Simulation summary

Q: What does r2SCAN meta-GGA give for interstitial O in amorphous InGaZnO4 of low density (5.24 g/cm³) (charge 0, as a peroxide ion, with O bonded to In at 2.18 Å, In at 2.21 Å, and O bonded to Ga at 1.96 Å, In at 2.22 Å) (remark: a learned potential made the glass)?
A: The r(O–O) is 1.478 Å, the harmonic frequency of the defect's highest localized mode with the host clamped is 914 1/cm and the average partial charge of that oxygen from Bader analysis is -0.71 e.